Compound; System; Functional; Remark; Lower limit of log10 of the uptake rate on Cl-terminated SiGe over that on SiO2 (400 °C); Lower limit of log10 of the uptake rate on Cl-terminated SiGe over that on SiO2 (500 °C); Lower limit of log10 of the uptake rate on Cl-terminated SiGe over that on SiO2 (600 °C); Upper limit of log10 of the uptake rate on Cl-terminated SiGe over that on SiO2 (400 °C); Upper limit of log10 of the uptake rate on Cl-terminated SiGe over that on SiO2 (500 °C); Upper limit of log10 of the uptake rate on Cl-terminated SiGe over that on SiO2 (600 °C)
Si0.5Ge0.5(100)-(2×1), with one Cl on each dimer atom versus amorphous SiO2 with 4.1 OH per nm²; initial uptake of PCl3 with no inhibitor, precursor at 10 Pa; transition-state theory on optB88-vdW//r2SCAN+rVV10 (no better than guessing on published processes); "r2SCAN+rVV10 missed its lab check on sticking probabilities; first steps on ideal surfaces, not a film's selectivity; one patch of a glass that a learned potential made; the limits are for a further step that takes 1 s or no time; the slab has a lower form; this approach missed its lab check on selectivity"; -12.8; -12.9; -13.0; -6.3; -5.5; -4.9